Simulation summary

## Sr2P (Fd-3m)
r2SCAN+D3(BJ) results
volume per atom: 41.3 Å³ per atom

## LaNiRhSn2 (P4/nmm, tetragonal)
r2SCAN+rVV10 results
DOS within ~0.2 eV of EF: 0.473 states/eV per atom

## Co2Pd3Ni (Cm), Cu substituting for Ni, 1 in 6
HSE06 results
remark: doubtful: the cells may be in different spin or electronic states, so their differences needn't come from the stated change
ΔE_sub: 0.26 eV

## HfNbZn2 (P4/mmm, tetragonal)
HSE06 results
DOS within ~0.4 eV of EF: 0.425 states/eV per atom

## CsKSiF2Br2Cl2 (F222, orthorhombic)
PET-MAD-S 1.6 (machine-learned potential) results
ΔHf: -2.20 eV/atom

## YSeO3F (P21/m), (010) surface, 7.0 Å film
HSE06 results
computed band-gap energy: 5.76 eV

## CrIr2Rh (I4/mmm, tetragonal)
PBEsol results
volume per atom: 13.3 Å³ per atom

## Mn4Rh8Al3Si (Pm-3m, cubic)
PBEsol+DMFT results
computed band-gap energy: 0.00 eV

## Hf9Se2S16 (R3m), far pair
HSE06+D3 results
a: 10.89 Å
cell length c: 18.26 Å
d_min(Se–Se): 6.089 Å

## LaPdP (11-20) surface (P63/mmc, hexagonal), 6.3 Å slab
r2SCAN+SOC results
remark: doubtful: the gap is so narrow that the bands may be crossed or inverted
computed band-gap energy: 0.11 eV

## MgNb2S4 (001) surface (Pnnm, orthorhombic), 8.4 Å slab
HISS results
computed band-gap energy: 0.71 eV

## Pt2Ni3Al5 (P4/mmm, tetragonal)
SevenNet-0 (machine-learned potential) results
volume per atom: 13.1 Å³ per atom

## CdHg4S5 (010) surface (Cm, monoclinic), 8.3 Å slab
HSE06 results
electron affinity χ: 4.49 eV

## Co4InS8 (F-43m, cubic), neutral cobalt-on-sulfur antisite (CoS) (3-fold site), 26-atom cell, μi = μi(pure element)
MACE-MPA-0 (machine-learned potential) results
defect formation energy: 2.64 eV

## Zr3AlC2 MAX phase (P63/mmc), Bi substituting for Zr (6-fold site), 1 in 18
HSE06 results
ΔE_sub: 7.82 eV

## Ti2Ni2Ga (P4/mbm, tetragonal), neutral nickel vacancy defect (VNi), 30-atom cell, μi = μi(pure element)
r2SCAN results
defect formation energy: 0.99 eV